{"compound": "α-quartz SiO₂", "system": "point defect Nᵢ, charge -2, spin 1/2, about C1 symmetry, nucleus: Si with 4 O at 1.58 to 1.63 Å, 4.13 Å from the atom with the most spin", "method": "r2SCAN on HSE06 geometries", "remark": "this charge is never the stable one; the isotropic part lacks core polarization", "isotropic ²⁹Si hyperfine coupling a [MHz]": 1.26, "axial ²⁹Si hyperfine coupling b (A∥ = a + 2b) [MHz]": -0.14}
{"compound": "4H-SiC", "space_group": "P6₃mc, no. 186", "system": "point defect Mn(Si), 4H polytype, charge +1, spin 1, on the hexagonal site of Si, about C3v symmetry, nucleus: Si with 4 C at 1.88 to 1.90 Å, 3.1 Å from the atom with the most spin, mean of 9 alike", "method": "DFT-HSE06", "remark": "may be spin-contaminated; the isotropic part lacks core polarization", "isotropic ²⁹Si hyperfine coupling a [MHz]": -14.5, "axial ²⁹Si hyperfine coupling b (A∥ = a + 2b) [MHz]": -1.10}
{"compound": "diamond cubic Si", "space_group": "Fd-3m", "system": "Cl on Si's site, charge +2, spin 1/2, about C2v symmetry, nucleus: Si with 4 Si at 2.35 to 2.36 Å, 5.68 Å from the atom with the most spin, mean of 4 alike", "method": "r2SCAN on HSE06 geometries", "remark": "the isotropic part lacks core polarization", "isotropic ²⁹Si hyperfine coupling a [MHz]": -14.3, "axial ²⁹Si hyperfine coupling b (A∥ = a + 2b) [MHz]": -1.17}
{"compound": "β-Si₃N₄", "space_group": "P6₃/m, no. 176", "system": "Oᵢ–Oᵢ center, charge -1, spin 1/2, about C1 symmetry, nucleus: Si with 1 O at 1.59 Å and 3 N at 1.69 to 1.71 Å, 1.71 Å from the atom with the most spin", "method": "DD-PBE0 on HSE06 geometries", "remark": "the isotropic part lacks core polarization", "isotropic ²⁹Si hyperfine coupling a [MHz]": 22.6, "axial ²⁹Si hyperfine coupling b (A∥ = a + 2b) [MHz]": -1.93}